{"compound": "Ba3Zn2Si2", "space_group": "C2/m", "method": "DFT-r2SCAN", "mean Bader charge (Ba) [e]": 1.15, "mean Bader charge (Zn) [e]": -0.50, "mean Bader charge (Si) [e]": -1.23}
{"compound": "Fr2ZrS3", "space_group": "Cmcm", "method": "r2SCAN+rVV10", "mean Bader charge (Fr) [e]": 0.82, "mean Bader charge (Zr) [e]": 2.11, "mean Bader charge (S) [e]": -1.25}
{"compound": "CeOs4As12", "space_group": "Im-3", "method": "DFT-r2SCAN", "mean Bader charge (Ce) [e]": 1.68, "mean Bader charge (Os) [e]": -0.14, "mean Bader charge (As) [e]": -0.09}
{"compound": "C12H12N2O8U", "space_group": "P-1", "method": "r2SCAN+rVV10", "mean Bader charge (N) [e]": -1.32, "mean Bader charge (H) [e]": 0.28, "mean Bader charge (U) [e]": 3.09, "mean Bader charge (C) [e]": 0.46, "mean Bader charge (O) [e]": -1.16}
{"compound": "Ti3W2O12", "space_group": "Pbcn", "method": "DFT-r2SCAN", "mean Bader charge (Ti) [e]": 2.30, "mean Bader charge (W) [e]": 3.25, "mean Bader charge (O) [e]": -1.12}
{"compound": "Ca3Pd2Ga2", "space_group": "Pbcm", "method": "DFT-r2SCAN", "mean Bader charge (Ca) [e]": 1.35, "mean Bader charge (Pd) [e]": -1.31, "mean Bader charge (Ga) [e]": -0.71}
{"compound": "ZrAuAl2", "space_group": "Cmcm", "method": "DFT-r2SCAN", "mean Bader charge (Zr) [e]": 1.36, "mean Bader charge (Au) [e]": -2.92, "mean Bader charge (Al) [e]": 0.78}
{"compound": "CsUF6", "space_group": "R-3", "method": "r2SCAN+U", "mean Bader charge (Cs) [e]": 0.96, "mean Bader charge (U) [e]": 3.15, "mean Bader charge (F) [e]": -0.68}